Calculated properties

When Ta diffusing interstitially in TiSi2 (Fddd, orthorhombic) (axes a < b < c) is calculated with PBEsol on r²SCAN geometries (remark: not checked against measurements; a lower, disordered structure isn't counted), the Em along [101] is 1.48 eV, the activation energy for migration in three dimensions is 1.73 eV, the E_sol of Ta at the highest saddle point (μ_Ta = E_bulk) is 4.54 eV, the E_int − E_min, with E_int for the true interstitial and E_min for the lowest-energy form, on a host site is 0.40 eV and the diffusion barrier between interstitial sites, excluding paths that rest on a host atom's site is 1.33 eV.

When the abstraction reaction IrF6 + SiCl3 → IrF5 + SiCl3F in the gas phase is calculated with ωB97X-D3(BJ), the length of the first reactant's iridium–fluorine bond undergoing reaction is 1.83 angstrom, the BO_Mayer(Ir–F) of the reacting bond in reactant 1 is 0.96 and the Hirshfeld partial charge on the Ir atom of the first reactant is 0.87 e.

We ran ωB97M-V//ωB97X-D3(BJ) on the gas-phase dissociative ionization e⁻ + MoO2Cl2(SMe2) → MoO2Cl2 + Me2S⁺ + 2 e⁻ (remark: not checked against measurements) and found that its reaction threshold energy from thermochemistry at 0 K is 9.12 eV.

We ran r²SCAN on a Ga atom (bonded to 5 O; 3.46 Å from the defect) at interstitial H (charge -1; as H on metal; nearest metals Ga at 1.5 Å, In at 3.0 Å, In at 3.0 Å, Ga at 3.1 Å and Ga at 3.2 Å) in a-In-Ga-O (cation ratio In:Ga = 1:2) (remark: not checked against measurements; a learned potential made the glass; usually not the lowest form at this charge; without the cell's charged background, about 0.2 eV higher per unit of positive charge; with the core hole its sign may differ) and found that its initial-state Ga 1s binding energy relative to the average for gallium in the defect-free film is -0.18 eV and its initial-state Ga 1s core-level shift (CLS) from the same atom's binding energy in the pristine structure is 0.00 eV.

When a single Ni dopant replacing a host atom 3.0 Å under the Ru(10-10) surface is calculated with RPBE on rescaled rev-vdW-DF2 geometries (remark: the same calculation in rev-vdW-DF2 missed its lab check on pure metals), the substitutional incorporation energy of Ni from its ferromagnetic elemental solid, with the displaced Ru placed in solid Ru is 0.42 eV and the segregation energy relative to the equivalent site 4.6 Å below the surface (negative if this site is favored) is 0.13 eV.

When [AlF5(H2O)]²⁻(aq) + F⁻(aq) ⇌ [AlF6]³⁻(aq) + H2O is calculated with r²SCAN-D4/SMD//B3LYP-D4 with 12 explicit outer waters (remark: the same calculation in ωB97M-V/SMD missed its lab check; the method's mean absolute error on like measurements is 1.9 log units), the decadic logarithm of the complexation constant at 25 °C is 0.4.

When a free-standing 3.02 nm thick (0001) film of MoP (P-6m2, hexagonal) (19 atomic layers, both faces P-terminated, 300 K, current along [11-20]) is calculated with PBEsol on rescaled r²SCAN geometries (remark: not checked against measurements), the width-normalised ballistic conductance for a chemical potential shift of -0.2 eV is 20.6 G₀/nm, the width-normalised ballistic conductance for a chemical potential shift of -0.1 eV is 20.9 G₀/nm, the width-normalised ballistic conductance for a chemical potential shift of +0.1 eV is 23.6 G₀/nm and the width-normalised ballistic conductance for a chemical potential shift of +0.2 eV is 22.6 G₀/nm.

When Ge on Pt's site at the top of the slip by 1/6[11-2] on (111) in Pt (Fm-3m, cubic) is calculated with PBEsol on r²SCAN geometries (remark: not checked against measurements), the E_seg at the site nearest the fault plane, negative for binding is -0.089 eV.

We ran r²SCAN+rVV10 on the reaction BuPO3H2 → O2P(OH)Bu* + H* (by O-H scission; BuPO3H2 = butylphosphonic acid) on hydroxylated m-ZrO2(-111) surface (4.5 bridging OH/nm²) (1.33 nm² cell) and found that its partial charge of the reacting Zr atom at the transition state from Bader analysis is 2.72 e and its partial charge of the reacting H atom at the transition state from Bader analysis is 0.66 e.

When a 0°-aligned MoSe2/MoSe2 bilayer (bottom layer AbA, top layer BcB) (under a vertical pressure of 2 GPa, sites lettered from the bottom, anions in capitals) is calculated with rev-vdW-DF2 (remark: not checked against measurements), the calculated electronic band gap is 1.00 eV.

When the reaction PhSH → SH* + C6H5* (PhSH = benzenethiol) on pristine TiN(100) (1.16 nm² cell) is calculated with r²SCAN+rVV10, the partial charge of the reacting S atom at the transition state from Bader analysis is -0.30 e and the partial charge of the reacting C atom at the transition state from Bader analysis is -0.23 e.

We ran transition-state theory on ωB97M-V//r²SCAN+rVV10 on trichloro(cyclopentadienyl)hafnium adsorbed on a full inhibitor layer of acetic acid (bound by AcOH + NH2* → C2H3O2* + NH3; 4.3 per nm²), less one molecule per cell, on NH2/NH-terminated amorphous Si3N4 (4.3 NH2/nm², 4.3 NH/nm²) (1.16 nm² cell) (remark: not checked against measurements; one patch of a glass that a learned potential made; the slab has a lower form; with estimated vibrations) and found that its Arrhenius activation energy for molecular desorption (250 °C) is 1.71 eV, its decadic logarithm of the molecular desorption rate constant in s⁻¹ at 150 °C is -0.8, its decadic logarithm of the molecular desorption rate constant in s⁻¹ at 250 °C is 3.1 and its decadic logarithm of the molecular desorption rate constant in s⁻¹ at 350 °C is 5.7.

We ran r²SCAN on an O atom (bonded to 2 In and 1 Ga; to 3 In and 1 Ga without the defect; 3.92 Å from the defect) at interstitial H (charge -1; as a hydroxyl; nearest metals Ga at 2.4 Å, Ga at 2.4 Å, Zn at 2.5 Å, In at 3.1 Å and In at 3.2 Å) in amorphous InGaZnO4 generated with a cooling rate of 3 K/ps (remark: not checked against measurements; a learned potential made the glass; metals trap two of the electrons, and in HSE06 such forms are almost never as stable as charge +1; includes a lasting rearrangement of the glass; without the cell's charged background, about 0.2 eV higher per unit of positive charge; with the core hole its sign may differ) and found that its initial-state O 1s binding energy relative to the average for oxygen in the defect-free film is -0.68 eV and its initial-state O 1s core-level shift (CLS) from the same atom's binding energy in the pristine structure is -0.34 eV.

When the F⁻ + WF⁺ ion-pair channel of gas-phase WF2 under electron impact is calculated with B2GP-PLYP-D3(BJ)//ωB97X-D3(BJ) (remark: not checked against measurements; a ground state's spin is unsure), the reaction threshold energy from thermochemistry at 0 K is 11.12 eV.

We ran r²SCAN on a Zn atom (bonded to 4 O; 2.99 Å from the defect) at an O vacancy (charge 0; the missing O was bonded to 2 In and 2 Zn; nearest metals In at 1.8 Å, In at 2.2 Å, Zn at 2.4 Å, Zn at 3.0 Å and Zn at 3.4 Å) in amorphous 1:1:4 indium-gallium-zinc oxide (remark: not checked against measurements; a learned potential made the glass; it may ionize in a larger cell; with the core hole its sign may differ) and found that its initial-state Zn 1s binding energy relative to the average for zinc in the defect-free film is 0.01 eV and its initial-state Zn 1s core-level shift (CLS) from the same atom's binding energy in the pristine structure is -0.04 eV.

When the first-order saddle point on the gas-phase reaction path from WCl5 + SiH3NHSiH3 to W(N(SiH3)2)Cl4 + HCl (doublet path; second reactant: a molecular model of an imide bridge; surface modeled: silicon nitride) is calculated with ωB97X-V, the imaginary frequency magnitude is 826 cm⁻¹, the Hirshfeld charge of the first reactant fragment is 0.00 e and the summed atomic spin populations Σρ_spin of the reactant 1 fragment is 0.99.

When gaseous Rh(C5Me5)(C2H4) (name: (ethylene)(pentamethylcyclopentadienyl)rhodium) is calculated with binary-encounter-Bethe (BEB) theory on Hartree-Fock orbitals with an ωB97M-V threshold (remark: not checked against measurements; Hartree-Fock's electronic state may differ from DFT's), the peak total electron-impact ionisation cross-section is 35.0 Å² and the peak position of the electron-impact ionization cross section is 74 eV.

We ran rev-vdW-DF2 on the reaction Mo(NH3)F5* → Mo(NH2)(HF)F4* on Mo/N-terminated β-Mo2N(001) (remark: this method missed its lab check; a reactant or product has no intact minimum; further bonds break past the saddle) and found that its transition-state energy relative to the adsorbed reactant is 0.66 eV.

We ran transition-state theory on HSE06-D3(BJ)//r²SCAN+rVV10 on the reaction O-H* + Ru(tmm)(CO)3 → O-Ru(CO)3(tmm·H)* (Ru(tmm)(CO)3 = tricarbonyl(trimethylenemethane)ruthenium) at a full inhibitor layer of acetylacetone (enol) (bound by Hacac + OH* → C5H7O2* + H2O; 2.0 per nm²), less one molecule per cell, on a-TiO2 (4.1 OH/nm²) (1.46 nm² cell, gas at 10 Pa) (remark: not checked against measurements; one patch of a glass that a learned potential made; the product can fall back, so it assumes a further step that takes 1 s; with estimated vibrations) and found that its lg(r_net / s⁻¹) per site, competing pathways excluded, T = 150 °C is -8.2, its lg(r_net / s⁻¹) per site, competing pathways excluded, T = 250 °C is -9.3 and its lg(r_net / s⁻¹) per site, competing pathways excluded, T = 350 °C is -10.0.

We ran optB88-vdW//rev-vdW-DF2 on CH2CH on Al-terminated gamma-TiAl(110) (remark: the same calculation in rev-vdW-DF2 missed its lab check) and found that its formation energy ΔEf with respect to gaseous CH4 and H2 is 1.89 eV.

When V_O defect in amorphous In-Ga-Zn oxide, In/Ga/Zn = 2/1/1 (mean over sites) is calculated with r²SCAN + transition-state theory (remark: a learned potential made the glass; not checked against measurements), the log10 rate constant (s⁻¹) at 100 °C for the lowest-barrier vacancy migration step, q = +2 is 4.8, the log10 rate constant (s⁻¹) at 250 °C for the lowest-barrier vacancy migration step, q = +2 is 7.0 and the log10 rate constant (s⁻¹) at 400 °C for the lowest-barrier vacancy migration step, q = +2 is 8.3.

We ran r²SCAN+rVV10 on the reaction H2S(g) → SH* + H* (dissociative adsorption) at two bonded surface atoms (bare Si and bare Si) on otherwise H-covered Si(110) (1.25 nm² cell) (remark: this method missed its lab check on barriers) and found that its activation energy with respect to the adsorbed reactant is 0.15 eV, its relative energy of the transition state (zero = separated reactants) is -0.72 eV and its reverse activation energy is 2.07 eV.

When an O atom (bonded to 1 Ga and 3 Zn; 3.24 Å from the defect) at an O vacancy holding one H (charge -1; as H on metal; the missing O was bonded to 2 Ga and 2 Zn; nearest metals Ga at 1.8 Å, Zn at 2.6 Å, Zn at 2.8 Å, Zn at 3.3 Å and Zn at 3.4 Å) in amorphous Ga-Zn oxide (Ga:Zn = 1:2) is calculated with r²SCAN (remark: not checked against measurements; a learned potential made the glass; metals trap two of the electrons, and in HSE06 such forms are almost never as stable as charge +1; includes a lasting rearrangement of the glass; without the cell's charged background, about 0.2 eV higher per unit of positive charge; with the core hole its sign may differ), the initial-state O 1s binding energy relative to the average for oxygen in the defect-free film is 0.09 eV and the initial-state O 1s core-level shift (CLS) from the same atom's binding energy in the pristine structure is -0.08 eV.

We ran rev-vdW-DF2 on r²SCAN+rVV10 geometries on Mn adatom on freestanding perfect graphene, biaxially stretched by 6% (remark: not checked against measurements; assumes that the spin changes freely) and found that its through-plane migration barrier across the sheet from the landing site is 2.49 eV.